Q: What does LDA give for a chlorine dopant on a fluorine site in F3 Ti1 (Pm-3m) (substituted fraction x = 1/24)?
A: The N(E) within ~0.4 eV of E_F is 0.607 states/eV per atom, the spin polarization near E_F is 81.99 %, the net μ_spin per cell is 8.002 Bohr magnetons and the maximum local spin moment is 0.886 Bohr magnetons.

Task: estimate the r²SCAN result for Ba2 Bi1 O6 Yb1 (R-3) (remark: doubtful).
Answer: N(E) within ~0.4 eV of E_F 1.175 states/eV per atom

Q: What does r²SCAN give for Au7 Cu2 (P-62m) (remark: doubtful)?
A: The N(E) within ~0.4 eV of E_F is 0.307 states/eV per atom.

Task: estimate the optB88-vdW result for Ag3 Mg4 Rh2 (P-3m1).
Answer: N(E) within ~0.4 eV of E_F 0.311 states/eV per atom

Task: estimate the HSE result for a neutral tantalum monovacancy (site 1 of 3) in C6 Hf1 Ta5 (P4/mmm) (simulation box of 48 atoms).
Answer: N(E) within ~0.4 eV of E_F 0.229 states/eV per atom

Q: What does r²SCAN give for Ti4InSbN2 (P-6m2)?
A: The N(E) within ~0.4 eV of E_F is 0.576 states/eV per atom.

Q: What does r2SCAN+SOC give for La1 Si1 Zn1 (Cmcm)?
A: The N(E) within ~0.4 eV of E_F is 0.560 states/eV per atom.

Task: estimate the GGA-PBEsol result for a calcium dopant on an yttrium site in Cu1 Ru1 Y1 (C2/m) (substituted fraction x = 1/12).
Answer: N(E) within ~0.4 eV of E_F 0.648 states/eV per atom

Q: What does GGA-PBEsol give for a tantalum dopant on a niobium site in A15 Nb3Sn (substituted fraction x = 1/24) (remark: doubtful: the cells may differ in a second way, such as a distortion that only some of them made, so their differences needn't come from the stated change)?
A: The N(E) within ~0.4 eV of E_F is 1.136 states/eV per atom.

Task: estimate the GGA-PBEsol result for Cd substituting for Pd in MnFe5Pd2 (Cmmm) (1 in 8).
Answer: N(E) within ~0.4 eV of E_F 0.945 states/eV per atom, spin polarization near E_F -35.85 %, net μ_spin per cell 69.54 Bohr magnetons and maximum local spin moment 3.381 Bohr magnetons

Q: What does GGA-PBEsol give for a selenium dopant on a sulfur site in Bi2 Rh3 S2 (I2_13) (substituted fraction x = 1/8)?
A: The N(E) within ~0.4 eV of E_F is 0.499 states/eV per atom.

Q: What does GGA-PBEsol give for a selenium dopant on a phosphorus site in As3 La8 N1 P3 (R-3m) (substituted fraction x = 1/6)?
A: The N(E) within ~0.4 eV of E_F is 0.592 states/eV per atom.